DFT results

| Formula | Case | Functional | Remark | Assigned motion's contribution to the vibrational band [%] |
|---|---|---|---|---|
| SiO2(101) (α-cristobalite) terminated by 2.4 OH and 2.4 trimethylsilyloxy groups per nm² | band of the rock of CH3 bonded to Si (mixed with the antisymmetric Si-C stretch of CH3 bonded to Si; motion of the slab's own bonds; the 3rd highest in wavenumber of 3 such; 9 modes per cell), simulation cell of 1.6 nm² | r2SCAN+rVV10 | one of several forms of this termination; less sure, as it couples to atoms that were held | 46 |
| hydroxylated α-Al2O3(0001) surface with 15.3 bridging OH groups per nm² | band of the bend of OH bonded to two Al (the 3rd highest in wavenumber of 3 such; 4 modes per cell) at the reacting site after the step O-H* + O-MoF5* → (O)2MoF4* + HF (earlier: MoF6 binds at O-H and loses F as HF), simulation cell of 1.4 nm² | r2SCAN+rVV10 | the product may have lower forms | 70 |
| bare Mo(110) | band of the symmetric stretch of H bonded to Mo and Si (mixed with the antisymmetric stretch of H bonded to Mo and Si; one mode per cell) at the reacting site after the step SiH3* → SiH2* + H* (earlier: SiH4 dissociates at its bond to H), 1.1 nm² cell | r2SCAN+rVV10 | the product may have lower forms | 67 |
| β-Si3N4(0001) with 6.0 NH2 and 6.0 NH per nm² | band of the torsion of NH2 bonded to Hf (2 modes per cell) at the reacting site after the step N-H* + N-Hf(NH2)3* → (N)2Hf(NH2)2* + NH3 (earlier: HfCl4 binds at N-H and loses Cl as HCl, then NH3 replaces the grafted group's Cl with NH2, releasing HCl (three times)), 1.5 nm² cell | r2SCAN+rVV10 | the product may have lower forms; less sure, as it couples to atoms that were held | 50 |